DFT results

r²SCAN gives CrV2S4 in C2/m, #12 a magnetic moment of 0.00 μB per atom.
HSE06 gives ordered Mg0.4Cd0.2Zn0.4Te in I-4m2, #119 a magnetic moment of 0.00 μB per atom.
r²SCAN predicts that zirconium digermanide (ZrGe2) in Cmcm, #63 has a magnetic moment of 0.00 μB per atom.
HSE06 gives α-zinc orthophosphate a magnetic moment of 0.00 μB per atom.